Calculated properties

1. heavily Cd-doped InAlP₂ (P-4m2) with 3.12% substitution on the Al sublattice (3.4×10²⁰ cm⁻³), ordered alloy, periodic dopants in charge state q = 0, undoped lattice parameters from r2SCAN, w/o SOC: TASK on r2SCAN geometries (remark: not checked against measurements) energy of the conduction valley at 0.21 of the way from Γ to Z relative to the band edge (undoped host) 0.109 eV, change on doping in the energy of the conduction valley at 0.21 of the way from Γ to Z relative to the band edge -0.007 eV, energy of the conduction valley at R relative to the band edge (undoped host) 0.103 eV, change on doping in the energy of the conduction valley at R relative to the band edge -0.012 eV
2. heavily Si-doped InAlP₂ (P-4m2) with 3.12% substitution on the In sublattice (3.4×10²⁰ cm⁻³), ordered alloy, periodic dopants in charge state q = 0, undoped lattice parameters from r2SCAN, w/o SOC: r2SCAN (remark: not checked against measurements) energy of the conduction valley at 0.21 of the way from Γ to Z relative to the band edge (undoped host) 0.133 eV, change on doping in the energy of the conduction valley at 0.21 of the way from Γ to Z relative to the band edge -0.062 eV, energy of the conduction valley at R relative to the band edge (undoped host) 0.264 eV, change on doping in the energy of the conduction valley at R relative to the band edge 0.019 eV
3. substitutionally Se-doped InAlP₂ (P-4m2, 6.25% of P sites, 1.4×10²¹ cm⁻³), ordered alloy, periodic dopants in charge state q = 0, undoped lattice parameters from r2SCAN, w/o SOC: LAK on r2SCAN geometries (remark: not checked against measurements) energy of the conduction valley at 0.21 of the way from Γ to Z relative to the band edge (undoped host) 0.137 eV, change on doping in the energy of the conduction valley at 0.21 of the way from Γ to Z relative to the band edge 0.006 eV, energy of the conduction valley at R relative to the band edge (undoped host) 0.324 eV, change on doping in the energy of the conduction valley at R relative to the band edge -0.055 eV